orthorhombic CaPd2Sn [Pmmn, orthorhombic] was studied in DFT (r2SCAN), where its width of hyperbolic range equals 0.31 eV and its mean interband ε2 from 800 to 2500 nm equals 23.
Within DFT (r2SCAN), KRh2SbAs [I4mm] is found to have an electrons per atom (filled shells, K 3p) of 6.0, a band centre from the Fermi level (filled shells, K 3p) of -15.44 eV, an electrons per atom (filled shells, Rh 4d) of 8.3, a band centre from the Fermi level (filled shells, Rh 4d) of -3.28 eV, an electrons per atom (filled shells, Sb 5s) of 1.7 and a band centre from the Fermi level (filled shells, Sb 5s) of -10.14 eV.
Within r²SCAN+rVV10, triclinic C32H26F10N2O4 [P-1, triclinic] is found to have a theoretical least direct gap of 3.11 eV.
monoclinic La2Ru2Cu [C2/c, monoclinic] was studied in DFT (r2SCAN), where its interband ε2 (3 eV) equals 19 and its interband ε2 (5 eV) equals 7.6.